First-principles data

[HSE06 on r2SCAN geometries] amorphous InGaZnO4 (cooled at 270 K/ps), O atom (bonded to 3 In; to 3 In and 1 Zn without the defect; 3.86 Å from the defect) at interstitial H (charge -1; as a hydroxyl; nearest metals Zn at 2.2 Å, Zn at 2.3 Å, In at 2.5 Å, In at 2.6 Å and In at 2.7 Å) (remark: such values missed their lab check; a learned potential made the glass; metals trap two of the electrons, and in HSE06 such forms are almost never as stable as charge +1; includes a lasting rearrangement of the glass): quadrupole coupling C_Q of ¹⁷O = 5.70 MHz